Compound	Space group	measured	Functional	Theoretical band gap [eV]
Sr₂YFe₃O₈	P4/mmm, no. 123	-	DFT-HSE06	2.3
LiRhS2	R-3m	-	r2SCANh	1.8
MgZrTe₃	I4₁/amd, no. 141	-	r2SCAN+rVV10	0.5
GeS₂	P6₂22, no. 180	GeS2 (amorphous): optical gap 3.07 eV (298 K, Tauc gap)	DD-r2SCANH with spin-orbit coupling	2.8